Task: estimate the PBEsol result for C15 Laves phase Pd2Ba.
Answer: Poisson's ratio (Hill) 0.342, polycrystalline longitudinal sound velocity 3.749 km/s, isotropic aggregate VS 1.835 km/s and elastic-constant Debye temperature TD 224.1 K

Q: What does PBEsol give for ceria (cerium(IV) oxide) (Fm-3m, no. 225) (uniaxial ε_[111] = +2%, ε⊥ = 0)?
A: The average distance from each atom to its closest neighbor is 2.343 Å, the shortest Ce–neighbor distance in the first coordination shell is 2.343 Å and the distance from cerium to the furthest atom in its first coordination sphere is 2.382 Å.